Calculated properties

InGaZnO4 (R3m) with Ti on 11.1% of the Ga sites (1.4×10²¹ cm⁻³), crystal with Ga and Zn in separate layers, periodic array of neutral dopants, at the undoped r2SCAN lattice, no spin-orbit coupling by HSE06 on r2SCAN geometries (remark: this method missed its lab check) -> calculated Eg(doped) − Eg(undoped), taken between host-like band edges 0.008 eV
rhombohedral InGaZnO4 (R3m) with F substituting for 6.25% of the O (3.1×10²¹ dopants per cm³), crystal with Ga and Zn in separate layers, periodic array of neutral dopants, site beside 1 Ga and 3 Zn, at the undoped r2SCAN lattice, site symmetry 3m, no spin-orbit coupling by LAK on r2SCAN geometries (remark: the same calculation in HSE06 missed its lab check; another form is close in energy, and other methods may prefer it) -> calculated Eg(doped) − Eg(undoped), taken between host-like band edges 0.102 eV
2H-MoS2 (P63/mmc) with P on 2.08% of the S sites (7.7×10²⁰ cm⁻³), bulk layered crystal, periodic array of neutral dopants, at the undoped r2SCAN+rVV10 lattice, no spin-orbit coupling by HSE06 on r2SCAN+rVV10 geometries (remark: this method missed its lab check) -> calculated Eg(doped) − Eg(undoped), taken between host-like band edges -0.148 eV
In2O3 (space group Ia-3) with 6.25% of the In atoms replaced by Hf (1.9×10²¹ cm⁻³), charge-neutral periodic doping, site bonded to 6 oxygen atoms, cell fixed to the undoped r2SCAN lattice, dopant site symmetry 2, no spin-orbit interaction by LAK on r2SCAN geometries (remark: the same calculation in HSE06 missed its lab check; another form is close in energy, and other methods may prefer it) -> calculated Eg(doped) − Eg(undoped), taken between host-like band edges 0.184 eV
In2O3 (space group Ia-3) with 6.25% of the In atoms replaced by Lu (1.9×10²¹ cm⁻³), charge-neutral periodic doping, site bonded to 6 oxygen atoms, cell fixed to the undoped r2SCAN lattice, dopant site symmetry 2, no spin-orbit interaction by TASK on r2SCAN geometries (remark: the same calculation in HSE06 missed its lab check; another form is close in energy, and other methods may prefer it) -> calculated Eg(doped) − Eg(undoped), taken between host-like band edges 0.203 eV
β-phase Ga2O3 (C2/m) doped on Ga sites to Zr/(Zr + Ga) = 2.5 at.% (9.5×10²⁰ Zr atoms/cm³), ordered array of neutral impurities, 6 nearest-neighbor O, pure host's r2SCAN lattice, spin-orbit coupling neglected by LAK on r2SCAN geometries (remark: the same calculation in HSE06 missed its lab check) -> calculated Eg(doped) − Eg(undoped), taken between host-like band edges 0.085 eV
P-substituted SiGe (F-43m, Ge-site dopant fraction 6.25%, dopant concentration 1.5×10²¹ cm⁻³), ordered alloy supercell, periodic charge-neutral doping, pristine r2SCAN lattice constants, SOC not included by TASK on r2SCAN geometries (remark: the same calculation in HSE06 missed its lab check) -> calculated Eg(doped) − Eg(undoped), taken between host-like band edges -0.022 eV
Sn-substituted InP (F-43m, 3.7% Sn occupancy on the In site, 7.3×10²⁰ cm⁻³), neutral dopant repeated periodically, cell clamped at the dopant-free r2SCAN+rVV10 lattice, SO coupling ignored by r²SCAN (remark: the same calculation in HSE06 missed its lab check) -> calculated Eg(doped) − Eg(undoped), taken between host-like band edges -0.121 eV
Ge-substituted InAs (F-43m, 3.7% Ge occupancy on the As site, 6.6×10²⁰ cm⁻³), neutral dopant repeated periodically, cell clamped at the dopant-free r2SCAN+rVV10 lattice, SO coupling ignored by HSE06 on r2SCAN geometries (remark: this method missed its lab check) -> calculated Eg(doped) − Eg(undoped), taken between host-like band edges -0.094 eV
Sn-substituted InAs (F-43m, 3.12% Sn occupancy on the In site, 5.6×10²⁰ cm⁻³), neutral dopant repeated periodically, cell clamped at the dopant-free r2SCAN+rVV10 lattice, SO coupling ignored by LAK on r2SCAN geometries (remark: the same calculation in HSE06 missed its lab check) -> calculated Eg(doped) − Eg(undoped), taken between host-like band edges -0.062 eV
Nb-doped InGaZnO4 (R3m, 6.25% of Ga sites, 7.7×10²⁰ cm⁻³), Ga and Zn on separate crystal planes, periodically arranged neutral dopants, cell fixed to the undoped r2SCAN one, site point group m, spin-orbit interaction omitted by r²SCAN (remark: the same calculation in HSE06 missed its lab check; another form is close in energy, and other methods may prefer it) -> calculated Eg(doped) − Eg(undoped), taken between host-like band edges 0.054 eV
c-Ge (Fd-3m) at a substitutional C doping level of 8.1×10²⁰ cm⁻³ (atomic fraction 1.85%), regularly spaced neutral dopants, constrained to the pristine r2SCAN cell, no SO coupling, CBM assigned to the L point by TASK on r2SCAN geometries (remark: the same calculation in HSE06 missed its lab check; other states lie between the host-like edges; the band edge that is followed isn't the host's outermost in this method; the doped cell is a semimetal) -> calculated Eg(doped) − Eg(undoped), taken between host-like band edges -0.276 eV
heavily Al-doped Si3Ge (P-4m2) with 6.25% substitution on the Ge sublattice (7.5×10²⁰ cm⁻³), ordered alloy supercell, periodic charge-neutral doping, pristine r2SCAN lattice constants, SOC not included by TASK on r2SCAN geometries (remark: the same calculation in HSE06 missed its lab check) -> calculated Eg(doped) − Eg(undoped), taken between host-like band edges -0.026 eV
rhombohedral InGaZnO4 (R3m) with Be substituting for 25% of the Zn (3.1×10²¹ dopants per cm³), Ga/Zn layer-ordered crystal, periodic neutral dopants, pristine r2SCAN cell, no SOC by HSE06 on r2SCAN geometries (remark: this method missed its lab check) -> calculated Eg(doped) − Eg(undoped), taken between host-like band edges 0.130 eV
phosphorus-doped 4H-SiC (P6_3mc) containing 1.0×10²¹ cm⁻³ of substitutional P_C (2.08% of that sublattice), ordered array of neutral impurities on hexagonal (h) sites, 4 nearest-neighbor Si, pure host's r2SCAN lattice, local symmetry 3m, spin-orbit coupling neglected by TASK on r2SCAN geometries (remark: the same calculation in HSE06 missed its lab check; another form is close in energy, and other methods may prefer it) -> calculated Eg(doped) − Eg(undoped), taken between host-like band edges -0.114 eV
rhombohedral InGaZnO4 (R3m) with Mg substituting for 11.1% of the Zn (1.4×10²¹ dopants per cm³), Ga/Zn layer-ordered crystal, periodic neutral dopants, pristine r2SCAN cell, no SOC by TASK on r2SCAN geometries (remark: the same calculation in HSE06 missed its lab check) -> calculated Eg(doped) − Eg(undoped), taken between host-like band edges 0.111 eV
Sn-doped InGaZnO4 (R3m, 4% of Ga sites, 4.9×10²⁰ cm⁻³), Ga/Zn layer-ordered crystal, periodic neutral dopants, pristine r2SCAN cell, no SOC by r²SCAN (remark: the same calculation in HSE06 missed its lab check) -> calculated Eg(doped) − Eg(undoped), taken between host-like band edges -0.069 eV
ZnO (P63mc) with In on 6.25% of the Zn sites (2.6×10²¹ cm⁻³), periodic array of neutral dopants, at the undoped r2SCAN lattice, no spin-orbit coupling by LAK on r2SCAN geometries (remark: the same calculation in HSE06 missed its lab check) -> calculated Eg(doped) − Eg(undoped), taken between host-like band edges -0.288 eV
phosphorus-doped 4H-SiC (P6_3mc) containing 1.3×10²¹ cm⁻³ of substitutional P_Si (2.78% of that sublattice), charge-neutral periodic doping, quasicubic site bonded to 4 carbon atoms, cell fixed to the undoped r2SCAN lattice, dopant site symmetry 3m, no spin-orbit interaction by r²SCAN (remark: the same calculation in HSE06 missed its lab check; another form is close in energy, and other methods may prefer it) -> calculated Eg(doped) − Eg(undoped), taken between host-like band edges -0.021 eV
SnO2 (P42/mnm) with Sb on 4.17% of the Sn sites (1.1×10²¹ cm⁻³), periodic array of neutral dopants, at the undoped r2SCAN lattice, no spin-orbit coupling by r²SCAN (remark: the same calculation in HSE06 missed its lab check) -> calculated Eg(doped) − Eg(undoped), taken between host-like band edges -0.132 eV
4H-SiC (P63mc) with B on 6.25% of the Si sites (3.0×10²¹ cm⁻³), periodic array of neutral dopants, site beside 4 C (hexagonal), at the undoped r2SCAN lattice, site symmetry 3m, no spin-orbit coupling by r²SCAN (remark: the same calculation in HSE06 missed its lab check; another form is close in energy, and other methods may prefer it) -> calculated Eg(doped) − Eg(undoped), taken between host-like band edges -0.079 eV
c-Si (Fd-3m) at a substitutional B doping level of 9.2×10²⁰ cm⁻³ (atomic fraction 1.85%), neutral dopants on a regular lattice, r2SCAN cell of the dopant-free crystal, SOC off by HSE06 on r2SCAN geometries (remark: this method missed its lab check) -> calculated Eg(doped) − Eg(undoped), taken between host-like band edges -0.051 eV
arsenic-doped 4H-SiC (P6_3mc) with [As_Si] = 7.6×10²⁰ cm⁻³ (1.56% of that sublattice), charge-neutral periodic doping, quasicubic site bonded to 4 carbon atoms, cell fixed to the undoped r2SCAN lattice, dopant site symmetry 3m, no spin-orbit interaction by r²SCAN (remark: the same calculation in HSE06 missed its lab check; another form is close in energy, and other methods may prefer it) -> calculated Eg(doped) − Eg(undoped), taken between host-like band edges -0.031 eV
GaAs (F-43m) with Si on 3.7% of the As sites (8.1×10²⁰ cm⁻³), periodic array of neutral dopants, at the undoped r2SCAN lattice, no spin-orbit coupling by LAK on r2SCAN geometries (remark: the same calculation in HSE06 missed its lab check) -> calculated Eg(doped) − Eg(undoped), taken between host-like band edges -0.053 eV
Se-substituted GaAs (F-43m, As-site dopant fraction 6.25%, dopant concentration 1.4×10²¹ cm⁻³), neutral dopants on a regular lattice, r2SCAN cell of the dopant-free crystal, SOC off by LAK on r2SCAN geometries (remark: the same calculation in HSE06 missed its lab check) -> calculated Eg(doped) − Eg(undoped), taken between host-like band edges -0.053 eV
H-doped ZnO (P63mc, 2.08% of O sites substituted, 8.8×10²⁰ cm⁻³), non-SOC calculation, ordered array of charge-neutral dopants, undoped r2SCAN cell parameters, dopant point group 3m by HSE06 on r2SCAN geometries (remark: this method missed its lab check; another form is close in energy, and other methods may prefer it) -> calculated Eg(doped) − Eg(undoped), taken between host-like band edges 0.081 eV
Pb-substituted Ge (Fd-3m, dopant site fraction 3.12%, dopant density 1.4×10²¹ cm⁻³), regularly spaced neutral dopants, constrained to the pristine r2SCAN cell, no SO coupling, CBM assigned to the L point by r²SCAN (remark: the same calculation in HSE06 missed its lab check; other states lie between the host-like edges; the band edge that is followed isn't the host's outermost in this method) -> calculated Eg(doped) − Eg(undoped), taken between host-like band edges -0.073 eV
rhombohedral InGaZnO4 (R3m) with Hf substituting for 25% of the In (3.1×10²¹ dopants per cm³), Ga/Zn layer-ordered crystal, periodic neutral dopants, pristine r2SCAN cell, no SOC by HSE06 on r2SCAN geometries (remark: this method missed its lab check) -> calculated Eg(doped) − Eg(undoped), taken between host-like band edges -0.167 eV
c-Ge (Fd-3m) at a substitutional C doping level of 6.8×10²⁰ cm⁻³ (atomic fraction 1.56%), regularly spaced neutral dopants, constrained to the pristine r2SCAN cell, no SO coupling, CBM assigned to the L point by LAK on r2SCAN geometries (remark: the same calculation in HSE06 missed its lab check; other states lie between the host-like edges) -> calculated Eg(doped) − Eg(undoped), taken between host-like band edges -0.075 eV
β-phase Ga2O3 (C2/m) doped on Ga sites to W/(W + Ga) = 1.67 at.% (6.3×10²⁰ W atoms/cm³), dopants: neutral and periodic, site neighbors: 6 O, lattice: undoped r2SCAN, site symmetry: m, SOC: off by TASK on r2SCAN geometries (remark: the same calculation in HSE06 missed its lab check; other states lie between the host-like edges) -> calculated Eg(doped) − Eg(undoped), taken between host-like band edges 0.061 eV
In2O3 (Ia-3) with H on 4.17% of the O sites (1.9×10²¹ cm⁻³), periodic array of neutral dopants, at the undoped r2SCAN lattice, no spin-orbit coupling by TASK on r2SCAN geometries (remark: the same calculation in HSE06 missed its lab check) -> calculated Eg(doped) − Eg(undoped), taken between host-like band edges 0.340 eV
3C-SiC (F-43m) with Ga on 3.7% of the Si sites (1.8×10²¹ cm⁻³), periodic array of neutral dopants, at the undoped r2SCAN lattice, no spin-orbit coupling by LAK on r2SCAN geometries (remark: the same calculation in HSE06 missed its lab check) -> calculated Eg(doped) − Eg(undoped), taken between host-like band edges -0.102 eV